With PET-OMAD-S (machine-learned potential), we obtain for CdZnPb2As4 (space group I-4) (remark: without LO-TO splitting) a highest optical phonon frequency at Γ of 223 cm^-1. With r2SCAN, we obtain for HfPdAgAl (space group F4̄3m, cubic) (lattice parameters set to HfPdAgIn values) a nearest-neighbor distance averaged over all atoms of 2.869 Å and a mean distance between the aluminum site and the 8 closest atoms of 2.869 Å. With HISS+SOC, we obtain for HfV₂C₂ (space group Immm, orthorhombic) an average DOS within approximately ±0.4 eV of the Fermi level of 0.250 states/eV per atom. Calculations on Ca₂RuZn₃ (space group R3̄m, rhombohedral) with PBEsol yield a volume per atom of 18.1 A^3/atom.